Simulation summary

1. CuKCl2, (11-20)-oriented slab, roughly 10 angstroms thick, using the ordered phase's crystallographic axes, outermost potassium atoms replaced by sodium: HISS computed band gap 5.48 eV